DFT results

(10-12) intermetallic FeCo₄Ga surface in P3m1, slab: large by learned potential, on a structure that it relaxed and DFT didn't -> adsorption energy of C by a learned potential, on a structure that it relaxed and DFT didn't 1.64 eV, adsorption energy of O by a learned potential, on a structure that it relaxed and DFT didn't -0.44 eV, adsorption energy of C less that of O by a learned potential, on a structure that it relaxed and DFT didn't 2.088 eV
indium molybdenum selenide (InMo₃Se₃) in P6₃/m, (10-10)-oriented surface, slab: large by learned potential, on a structure that it relaxed and DFT didn't -> adsorption energy of C by a learned potential, on a structure that it relaxed and DFT didn't 3.79 eV, adsorption energy of O by a learned potential, on a structure that it relaxed and DFT didn't 2.01 eV, adsorption energy of C less that of O by a learned potential, on a structure that it relaxed and DFT didn't 1.781 eV
(110) LiMgPdSn-type VFeCoAl surface, slab: large by learned potential, on a structure that it relaxed and DFT didn't -> adsorption energy of C by a learned potential, on a structure that it relaxed and DFT didn't 1.367 eV, adsorption energy of CH3 by a learned potential, on a structure that it relaxed and DFT didn't -0.05 eV, adsorption energy of C less that of CH3 by a learned potential, on a structure that it relaxed and DFT didn't 1.41 eV
yttrium iron carbide (Y₂Fe₁₇C₂) in C2/m, (010)-oriented surface, slab: large by learned potential, on a structure that it relaxed and DFT didn't -> adsorption energy of C by a learned potential, on a structure that it relaxed and DFT didn't 0.78 eV, adsorption energy of O by a learned potential, on a structure that it relaxed and DFT didn't -2.63 eV, adsorption energy of C less that of O by a learned potential, on a structure that it relaxed and DFT didn't 3.41 eV
nickel beryllium phosphide (NiBeP) in Pnma, (201)-oriented surface, slab: large by learned potential, on a structure that it relaxed and DFT didn't -> adsorption energy of C by a learned potential, on a structure that it relaxed and DFT didn't 3.51 eV, adsorption energy of O by a learned potential, on a structure that it relaxed and DFT didn't -0.58 eV, adsorption energy of C less that of O by a learned potential, on a structure that it relaxed and DFT didn't 4.094 eV
PdAuPb in Cmcm, (010) surface by learned potential, on a structure that it relaxed and DFT didn't -> adsorption energy of C by a learned potential, on a structure that it relaxed and DFT didn't 4.345 eV, adsorption energy of CH3 by a learned potential, on a structure that it relaxed and DFT didn't 1.37 eV, adsorption energy of C less that of CH3 by a learned potential, on a structure that it relaxed and DFT didn't 2.98 eV